DFT results

At the PET-OMat-S (machine-learned potential) level, Pd5Si3 [Cmmm, #65] shows a ΔEf of -0.5 eV atom⁻¹.
At the PBEsol level, RbInAs [C2/m, #12] shows a volume of 32 Å3/atom.
According to HSE06, MnNiGe [P63/mmc] (spins up-down-up-down) has a calculated energy band gap of 0.0 eV.
At the PBEsol level, V6ON5 [I4/mmm, #139] shows a volume of 10 Å3/atom.
According to PET-OMat-S (machine-learned potential), MnB4 [Immm, #71] (+1.2% biaxial strain in the (100) plane) has an energy difference ΔE with respect to the unstrained lattice of 4.214 meV/atom and a mean in-plane stress σ∥ (positive = tensile) of 7.431 GPa.
At the MACE-MPA-0 (machine-learned potential) level, VFe3 [I4/mmm, #139] shows a ΔEf of 0.0 eV atom⁻¹.
At the PBEsol level, MgBe3Ge4P8 [C2, #5] (-2.25% biaxial strain in the (001) plane) shows a volume of 18 Å3/atom.
At the r2SCAN level, MgAg5 [P-62m, #189] shows a volume of 17 Å3/atom.